DFT results

When Co2Al2Cu3 (space group I4mm) is calculated with r²SCAN, the E_f is -0.2 eV/atom.